DFT results

| Crystal | Symmetry | System | experimental value | Method | Result |
|---|---|---|---|---|---|
| Cs2RhTlH6 | Fm-3m | - | - | r2SCAN+rVV10 | net spin moment 0.00 μB per atom |
| PdAs2 | Pa-3 | - | - | HSE06 hybrid DFT | calculated band gap E_g 0.00 eV |
| WAl3B8 | R-3m | - | - | r2SCAN meta-GGA | net spin moment 0.00 μB per atom |
| TaO2 | P2_1/c | - | TaO2 (tetragonal, P42/mnm): density = 10 g/cm³ (298 K) | r2SCAN meta-GGA | volumetric mass density 10.10 g/cm³; E_coh per atom 7.36 eV atom⁻¹; density of states at the Fermi level 0.066 per eV per atom |
| HgCdTe2 | Ibam | - | - | r2SCAN+rVV10 | net spin moment 0.00 μB per atom |
| LiSn(NH2)3 | P2_1/c | - | - | r2SCAN+rVV10 | volumetric mass density 2.49 g/cm³; energy relative to competing phases -1 meV/atom; E_coh per atom 3.44 eV atom⁻¹ |
| LiMgBO3 | C2/c | - | - | r2SCAN, averaged at 300 K | direction-averaged hole mass 3.88 m₀ |
| K2Li3TlO4 | P-1 | temperature: 300 | - | Boltzmann equation in r2SCAN | BTE-calculated mean phonon thermal conductivity κ_ph at 300 K using the r²SCAN functional 1.21 W/(m K); 300 K lattice thermal conductivity (LTC) in the lowest-κ direction from r2SCAN Boltzmann transport calculations 0.97 W/(m K); κ_L,max/κ_L,min at 300 K (r2SCAN, BTE) 1.44; mean relative phonon linewidth at 300 K (r2SCAN) 7.1 %; proportion of the phonon thermal conductivity due to interband tunnelling at 300 K in r2SCAN 36 % |
| CaPdP | P-6m2 | wavelength: 800, thickness: 10 | - | DFT (PBEsol) | smallest principal plasma frequency ħω_p 2.82 eV; width of the transparency window above the lowest plasmon 0.00 eV; reflectance at 800 nm 47 %; Q_LSP (−ε′/ε″) at 800 nm 0.18; L* 74; CIE a* 2 |
| Cs2TiBr6 | Fm-3m | - | - | r2SCAN+rVV10 with independent particles and r2SCAN+rVV10's gap | high-frequency dielectric constant ε_∞ in the independent-particle approximation 4.62; spread of the absorption onset energy E_onset between polarisations 0.00 eV |
| Ac2O2(C4O4) | C2/m | - | - | r2SCAN+rVV10 | net spin moment 0.00 μB per atom |
| CsNaTiSe3 | Cmcm | - | - | r2SCAN+rVV10 | lowest optical phonon frequency -26 cm-1; highest phonon frequency at Γ with the non-analytical term correction 390 cm-1 |